Computed values

With r²SCAN, we obtain for CsNb6W3Si18N36 (P-6m2) a G-modulus of 42 GPa and an elastic modulus (E) of 106 GPa. With optB86b-vdW, we obtain for Cl1 I2 Lu2 (C2/m, No. 12) a calculated band gap of 0.49 eV.